Simulation summary

Q: What does HSE give for Mg on Si's site next to interstitial F in 4H-SiC in P63mc (on the quasi-cubic site of Si, net spin 2 μB at charge +1 and 1 μB at charge 0) (remark: the spin is unsure; such values missed their lab check)?
A: The relaxation energy (charge +1, from the geometry of charge 0) is 0.34 eV, the Huang Rhys factor (charge +1, from the geometry of charge 0) is 10, the effective phonon energy (charge +1, along the +1/0 configuration coordinate) is 26 meV, the relaxation energy (charge 0, from the geometry of charge +1) is 0.41 eV, the Huang Rhys factor (charge 0, from the geometry of charge +1) is 11 and the effective phonon energy (charge 0, along the +1/0 configuration coordinate) is 30 meV.

Task: estimate the HSE result for Co_La in hexagonal La2O3 in P-3m1 (overall spin moment 3 μB when the defect charge is -1, 2 μB when it is -2, metastable arrangement when it is -1) (remark: it has rearranged away from the named sites; such values missed their lab check).
Answer: relaxation energy (charge -1, from the geometry of charge -2) 1.16 eV, Huang Rhys factor (charge -1, from the geometry of charge -2) 36, effective phonon energy (charge -1, along the -1/-2 configuration coordinate) 27 meV, relaxation energy (charge -2, from the geometry of charge -1) 1.12 eV, Huang Rhys factor (charge -2, from the geometry of charge -1) 36 and effective phonon energy (charge -2, along the -1/-2 configuration coordinate) 26 meV

Task: estimate the HSE result for the (Al_Si–O_N) defect complex in beta-Si3N4 (3-coordinate N site, mean N–Si bond length 1.73 Å, spin-only moments 0 μB (charge 0) and 1 μB (charge -1)) (remark: one charge is never the lowest (negative U); from an extrapolated curve; such values missed their lab check).
Answer: relaxation energy (charge -1, from the geometry of charge 0) 2.10 eV

Q: What does HISS give for the (W_Hf–H_i) defect complex in monoclinic HfO2 in P21/c (overall spin moment 1 μB when the defect charge is +2, 2 μB when it is +1, metastable arrangement when it is +1) (remark: the pair isn't bound at some charges; such values missed their lab check)?
A: The relaxation energy (charge +2, from the geometry of charge +1) is 1.04 eV, the Huang Rhys factor (charge +2, from the geometry of charge +1) is 19, the effective phonon energy (charge +2, along the +2/+1 configuration coordinate) is 49 meV, the relaxation energy (charge +1, from the geometry of charge +2) is 1.08 eV, the Huang Rhys factor (charge +1, from the geometry of charge +2) is 20 and the effective phonon energy (charge +1, along the +2/+1 configuration coordinate) is 48 meV.

Q: What does HSE give for P_Si in zircon (ZrSiO4) (overall spin moment 1 μB when the defect charge is -2, 0 μB when it is -3, metastable arrangement when it is -2) (remark: it has rearranged away from the named sites; one charge is never the lowest (negative U); such values missed their lab check)?
A: The relaxation energy (charge -2, from the geometry of charge -3) is 1.42 eV, the Huang Rhys factor (charge -2, from the geometry of charge -3) is 47, the effective phonon energy (charge -2, along the -2/-3 configuration coordinate) is 26 meV, the relaxation energy (charge -3, from the geometry of charge -2) is 1.59 eV, the Huang Rhys factor (charge -3, from the geometry of charge -2) is 38 and the effective phonon energy (charge -3, along the -2/-3 configuration coordinate) is 37 meV.

Q: What does r²SCAN give for Tc_Al in AlN (overall spin moment 0 μB when the defect charge is 0, 1 μB when it is -1, metastable arrangement when it is -1) (remark: such values missed their lab check)?
A: The relaxation energy (charge 0, from the geometry of charge -1) is 0.75 eV, the Huang Rhys factor (charge 0, from the geometry of charge -1) is 11, the effective phonon energy (charge 0, along the 0/-1 configuration coordinate) is 62 meV, the relaxation energy (charge -1, from the geometry of charge 0) is 0.71 eV, the Huang Rhys factor (charge -1, from the geometry of charge 0) is 11 and the effective phonon energy (charge -1, along the 0/-1 configuration coordinate) is 58 meV.

Q: What does r²SCAN give for Pt_Zr in monoclinic ZrO2 in P21/c (N↑ − N↓ equivalent to 2 μB at q = +2 and 1 μB at q = +1) (remark: the same atoms are lower as another defect; one charge would lose its carrier to a band; from an extrapolated curve; such values missed their lab check)?
A: The relaxation energy (charge +2, from the geometry of charge +1) is 0.48 eV and the Huang Rhys factor (charge +2, from the geometry of charge +1) is 9.9.

Task: estimate the DD-r2SCAN result for La_Ca in CaF2 in Fm-3m (overall spin moment 1 μB when the defect charge is 0, 0 μB when it is -1, metastable arrangement when it is -1) (remark: a lower electronic state was found; such values missed their lab check).
Answer: relaxation energy (charge 0, from the geometry of charge -1) 1.46 eV, Huang Rhys factor (charge 0, from the geometry of charge -1) 35, effective phonon energy (charge 0, along the 0/-1 configuration coordinate) 35 meV, relaxation energy (charge -1, from the geometry of charge 0) 1.31 eV, Huang Rhys factor (charge -1, from the geometry of charge 0) 30 and effective phonon energy (charge -1, along the 0/-1 configuration coordinate) 37 meV

Task: estimate the HSE result for Sn on In's site next to a vacancy of O in bixbyite In2O3 in Ia-3 (on the In site with 6 O neighbours at a mean 2.19 Å, net spin 1 μB at charge +2 and 0 μB at charge +1) (remark: one charge is never the lowest (negative U); the pair isn't bound at some charges; from an extrapolated curve; such values missed their lab check).
Answer: relaxation energy (charge +1, from the geometry of charge +2) 0.59 eV and Huang Rhys factor (charge +1, from the geometry of charge +2) 21

Q: What does HSE give for Si on Y's site in cubic Y2O3 in Ia-3 (on the Y site with 6 O neighbours at a mean 2.28 Å, net spin 0 μB at charge -1 and 1 μB at charge -2, in a metastable form at charge -2) (remark: it has rearranged away from the named sites; from an extrapolated curve; such values missed their lab check)?
A: The relaxation energy (charge -2, from the geometry of charge -1) is 1.14 eV and the Huang Rhys factor (charge -2, from the geometry of charge -1) is 31.

Task: estimate the DD-r2SCAN result for S on C's site next to a vacancy of C in C in Fd-3m (net spin 0 μB at charge 0 and 1 μB at charge -1) (remark: such values missed their lab check).
Answer: relaxation energy (charge 0, from the geometry of charge -1) 0.22 eV, Huang Rhys factor (charge 0, from the geometry of charge -1) 2.3, effective phonon energy (charge 0, along the 0/-1 configuration coordinate) 92 meV, relaxation energy (charge -1, from the geometry of charge 0) 0.22 eV, Huang Rhys factor (charge -1, from the geometry of charge 0) 2.3 and effective phonon energy (charge -1, along the 0/-1 configuration coordinate) 92 meV

Task: estimate the DD-r2SCAN result for Os on Sn's site in rutile SnO2 in P42/mnm (net spin 3 μB at charge +1 and 2 μB at charge 0) (remark: such values missed their lab check).
Answer: relaxation energy (charge +1, from the geometry of charge 0) 0.73 eV, Huang Rhys factor (charge +1, from the geometry of charge 0) 14, effective phonon energy (charge +1, along the +1/0 configuration coordinate) 42 meV, relaxation energy (charge 0, from the geometry of charge +1) 0.73 eV, Huang Rhys factor (charge 0, from the geometry of charge +1) 14 and effective phonon energy (charge 0, along the +1/0 configuration coordinate) 42 meV

Task: estimate the HSE result for the (Sn_Ga–V_In) defect complex in InGaZnO4 in P2/m (cation-ordered structure, In site coordinated by 6 O, average distance 2.19 Å, total magnetic moment 2 μB for q = +2 and 1 μB for q = +1) (remark: the same atoms are lower as another defect; from an extrapolated curve; such values missed their lab check).
Answer: relaxation energy (charge +2, from the geometry of charge +1) 1.03 eV and Huang Rhys factor (charge +2, from the geometry of charge +1) 32

Task: estimate the DD-r2SCAN result for Ag_Ga in GaP (N↑ − N↓ equivalent to 2 μB at q = 0 and 1 μB at q = -1) (remark: the spin is unsure; such values missed their lab check).
Answer: relaxation energy (charge 0, from the geometry of charge -1) 0.11 eV, Huang Rhys factor (charge 0, from the geometry of charge -1) 6.1, effective phonon energy (charge 0, along the 0/-1 configuration coordinate) 16 meV, relaxation energy (charge -1, from the geometry of charge 0) 0.12 eV, Huang Rhys factor (charge -1, from the geometry of charge 0) 6.3 and effective phonon energy (charge -1, along the 0/-1 configuration coordinate) 17 meV

Q: What does r²SCAN give for the (Be_Ga–Ca_Ga) defect complex in GaN (N↑ − N↓ equivalent to 0 μB at q = 0 and 1 μB at q = -1) (remark: from an extrapolated curve; such values missed their lab check)?
A: The relaxation energy (charge 0, from the geometry of charge -1) is 0.77 eV and the relaxation energy (charge -1, from the geometry of charge 0) is 3.13 eV.

Task: estimate the r²SCAN result for the (Zn_Ga–V_As) defect complex in GaAs (overall spin moment 1 μB when the defect charge is +1, 0 μB when it is 0, metastable arrangement when it is 0) (remark: one charge is never the lowest (negative U); one charge would lose its carrier to a band; such values missed their lab check).
Answer: relaxation energy (charge 0, from the geometry of charge +1) 0.67 eV

Task: estimate the HSE result for the (Pt_Si–Se_Si) defect complex in Si (N↑ − N↓ equivalent to 1 μB at q = +1 and 2 μB at q = 0) (remark: the spin is unsure; such values missed their lab check).
Answer: relaxation energy (charge +1, from the geometry of charge 0) 0.13 eV, Huang Rhys factor (charge +1, from the geometry of charge 0) 6.2, effective phonon energy (charge +1, along the +1/0 configuration coordinate) 21 meV, relaxation energy (charge 0, from the geometry of charge +1) 0.12 eV, Huang Rhys factor (charge 0, from the geometry of charge +1) 6.0 and effective phonon energy (charge 0, along the +1/0 configuration coordinate) 20 meV

Task: estimate the HISS result for La on Al's site next to a vacancy of O in α-Al2O3 in R-3c (net spin 1 μB at charge -1 and 0 μB at charge -2) (remark: the spin is unsure; such values missed their lab check).
Answer: relaxation energy (charge -1, from the geometry of charge -2) 1.23 eV, Huang Rhys factor (charge -1, from the geometry of charge -2) 21, effective phonon energy (charge -1, along the -1/-2 configuration coordinate) 49 meV, relaxation energy (charge -2, from the geometry of charge -1) 1.18 eV, Huang Rhys factor (charge -2, from the geometry of charge -1) 21 and effective phonon energy (charge -2, along the -1/-2 configuration coordinate) 46 meV

Task: estimate the DD-r2SCAN result for Sc_Al in rhombohedral perovskite LaAlO3 (N↑ − N↓ equivalent to 1 μB at q = +1 and 0 μB at q = 0) (remark: from an extrapolated curve; such values missed their lab check).
Answer: relaxation energy (charge +1, from the geometry of charge 0) 1.00 eV and Huang Rhys factor (charge +1, from the geometry of charge 0) 27

Q: What does r²SCAN give for C_O in HfZrO4 in Pc (2Hf+2Zr-coordinated O site (mean 2.19 Å), net spin polarization 1 μB in the +3 charge state and 0 μB in the +2 charge state) (remark: it has rearranged away from the named sites; such values missed their lab check)?
A: The relaxation energy (charge +3, from the geometry of charge +2) is 1.10 eV, the Huang Rhys factor (charge +3, from the geometry of charge +2) is 33, the effective phonon energy (charge +3, along the +3/+2 configuration coordinate) is 27 meV, the relaxation energy (charge +2, from the geometry of charge +3) is 1.03 eV, the Huang Rhys factor (charge +2, from the geometry of charge +3) is 33 and the effective phonon energy (charge +2, along the +3/+2 configuration coordinate) is 25 meV.

Task: estimate the DD-r2SCAN result for S_O in ZnO (N↑ − N↓ equivalent to 0 μB at q = +2 and 1 μB at q = +1) (remark: one charge is never the lowest (negative U); from an extrapolated curve; such values missed their lab check).
Answer: relaxation energy (charge +2, from the geometry of charge +1) 1.92 eV and relaxation energy (charge +1, from the geometry of charge +2) 3.08 eV

Task: estimate the r²SCAN result for Fe on Mg's site in MgO in Fm-3m (net spin 5 μB at charge +1 and 4 μB at charge 0) (remark: such values missed their lab check).
Answer: relaxation energy (charge +1, from the geometry of charge 0) 1.12 eV, Huang Rhys factor (charge +1, from the geometry of charge 0) 14, effective phonon energy (charge +1, along the +1/0 configuration coordinate) 73 meV, relaxation energy (charge 0, from the geometry of charge +1) 1.15 eV, Huang Rhys factor (charge 0, from the geometry of charge +1) 15 and effective phonon energy (charge 0, along the +1/0 configuration coordinate) 73 meV

Q: What does DD-r2SCAN give for Cl_Te in ZnTe (N↑ − N↓ equivalent to 1 μB at q = 0 and 0 μB at q = -1) (remark: one charge is never the lowest (negative U); such values missed their lab check)?
A: The relaxation energy (charge 0, from the geometry of charge -1) is 0.59 eV.

Task: estimate the HISS result for Ni_Si in Si2N2O in Cmc21 (N↑ − N↓ equivalent to 5 μB at q = +1 and 4 μB at q = 0) (remark: the spin is unsure; such values missed their lab check).
Answer: relaxation energy (charge +1, from the geometry of charge 0) 0.92 eV, Huang Rhys factor (charge +1, from the geometry of charge 0) 16, effective phonon energy (charge +1, along the +1/0 configuration coordinate) 46 meV, relaxation energy (charge 0, from the geometry of charge +1) 1.07 eV, Huang Rhys factor (charge 0, from the geometry of charge +1) 17 and effective phonon energy (charge 0, along the +1/0 configuration coordinate) 54 meV